First-principles data

Crystal, Symmetry, Functional, Result
Fe₂RbO₄, #182, r2SCAN, theoretical density 3.65 g cm⁻³; crystal binding energy relative to isolated atoms 4.67 eV per atom
InCsBr₄, #82, r²SCAN+rVV10, total magnetic moment per atom 0.0 μB per atom